InSb3Se3Te3 (space group Pm, no. 6) / PET-OMat-S+D3(BJ) (machine-learned potential) / ΔH_f: -0.24 eV atom⁻¹
lanthanum orthoantimonate (space group Pbcn, no. 60) / MACE-MPA-0+D3(BJ) (machine-learned potential) / ΔH_f: -2.64 eV atom⁻¹
AlInO3 (space group R3c, no. 161) / RPBE+D3 / ΔH_f: -2.15 eV atom⁻¹
Sn2SiGeO8 (space group Pmmm, no. 47) / LDA (remark: doubtful: it includes the strain energy of another functional's geometry) / ΔH_f: -2.13 eV atom⁻¹
ZnCdPbSn2Se5 (space group Cm, no. 8) / AM05 (remark: doubtful: it includes the strain energy of another functional's geometry) / ΔH_f: -0.45 eV atom⁻¹
LaSbTe (space group P4/nmm, no. 129) / PET-OMAD-S (machine-learned potential) / ΔH_f: -1.14 eV atom⁻¹
Pb2SeTe (space group Cm, no. 8) / PET-MAD-S 1.6 (machine-learned potential) / ΔH_f: -0.60 eV atom⁻¹
hafnium trisulphide (space group P2_1/m, no. 11) / LDA / ΔH_f: -1.40 eV atom⁻¹
Si6GeC5 (space group Cm) / PET-OMat-S (machine-learned potential) / ΔH_f: 0.24 eV atom⁻¹
SnSiGe2O8 (space group Pmmm, no. 47) / MACE-MPA-0 (machine-learned potential) / ΔH_f: -1.92 eV atom⁻¹
GeSb2SeTe3 (space group R3m, no. 160), two-dimensional structure, 1 layer / r2SCAN+rVV10 (remark: doubtful: it includes the strain energy of another functional's geometry) / ΔH_f: -0.05 eV atom⁻¹
rutile VO2 (space group P42/mnm) / PBE / ΔH_f: -2.34 eV atom⁻¹; vs lab value: formation enthalpy -713 kJ/mol (tetragonal)
Si3Ge2C7 (space group Cm, no. 8) / PBEsol / ΔH_f: 0.57 eV atom⁻¹
heazlewoodite (trinickel disulphide) / PET-OMat-S (machine-learned potential) / ΔH_f: -0.36 eV atom⁻¹; vs lab value: formation enthalpy -216.3 kJ/mol, or -0.4484 eV/atom (hexagonal, 298 K)
SbVSe4 (space group P2/m, no. 10), two-dimensional structure, 1 layer / PBE+D3(BJ) / ΔH_f: -0.27 eV atom⁻¹
Ni3Cu3Se5S (space group P3m1, no. 156) / r2SCAN / ΔH_f: -0.19 eV atom⁻¹